SiHCl3 adsorbed on bare NiAl(110), coverage 1.08 per nm², intact by r2SCAN+rVV10 (remark: at best metastable, as a reacted form is lower in r2SCAN+rVV10) -> shortest nonbonded distance from adsorbate Cl to surface Ni 3.78 Å, largest change in Si-Cl bond length on adsorption 0.002 Å, largest change in Si-H bond length on adsorption 0.000 Å
Ni(111) with adsorbed SiHCl3 and no other surface species or termination layer, coverage 1.20 × 10¹⁴ cm⁻², molecular state by r2SCAN+rVV10 (remark: at best metastable, as a reacted form is lower in r2SCAN+rVV10) -> shortest nonbonded distance from adsorbate Cl to surface Ni 3.07 Å, largest change in Si-Cl bond length on adsorption 0.004 Å, largest change in Si-H bond length on adsorption 0.000 Å